Sc$_{6}$CrIr$_{5}$ (space group Immm), at 6 GPa by MVS => net magnetic moment 0.3 μB/atom
Hf$_{5}$Mn$_{4}$Cu (space group P4/mmm), +2.4% uniaxial strain along [110] by SOGGA => net magnetic moment 0.0 μB/atom
VFe$_{2}$ (space group Fd-3m) by LDA (VWN) (remark: doubtful) => net magnetic moment 0.3 μB/atom
Mn$_{4}$HgGaC$_{2}$ (space group P-6m2) by DFT (PBEsol) => net magnetic moment 1.0 μB/atom
KSmO$_{2}$ (space group R-3m), +0.75% uniaxial strain along [11-20] by DFT (r2SCAN) => net magnetic moment 1.2 μB/atom
KGdSSe (space group R3m) by hybrid DFT (HSE06) => net magnetic moment 1.8 μB/atom
TiMnTe$_{4}$ (space group P-3m1), +1.5% biaxial strain in the (0001) plane by r²SCAN+rVV10 => net magnetic moment 0.5 μB/atom
MgVF6 (space group I4/mmm) by MVS => net magnetic moment 0.1 μB/atom